Computed values

HfN (Fm-3m), F trapped at a vacancy of Hf, F next to 3 Hf and 4 N by r2SCAN -> shortest F-Hf distance 2.15 Å, shortest F-N distance 2.19 Å, distance of F from the nearest ideal Hf site (a vacated one) 1.33 Å